Simulation summary

Within rev-vdW-DF2//r2SCAN+rVV10, the etch step (*O)3SiF + Cl2(g) → (*O)2SiClF + *OCl (Cl2 breaking the Si-O back bond) on a-SiO$_{2}$ with 4.1 F/nm² (at a site where one Si atom starts bonded to F at 1.56, O at 1.61, O at 1.62, O at 1.63 Å, 1.45 nm² cell) (remark: r2SCAN+rVV10 missed its lab check on barriers; a lower path may exist; a spin crossing wasn't calculated; one patch of a glass that a learned potential made; one site of one small amorphous model; the surface is metastable, as it has a lower form) is found to have an activation energy from the adsorbed state of 3.25 eV, a ΔE$_{TS}$ (relative to the separated reactants) of 2.95 eV, an E$_{a}$,rev of 2.69 eV and an overall activation barrier (maximum energy increase from any state to a subsequent one) of 3.25 eV.